First-principles data

formula  system  functional  shortest Ge–Ge bond length [Å]  largest bonded Ge–Ge distance [Å]  substrate–adsorbate bond distance d(Ge–O) [Å]
bare Ge(100), with buckled dimers (p(2×2))  surface Ge atom (bonded to 3 Ge, and to O of the adsorbate; 0.7 Å below the adsorbate-free surface's top heavy atom) beside intact adsorbed CF3COOH, coverage 0.78 per nm²  r2SCAN+rVV10  2.45  2.46  1.89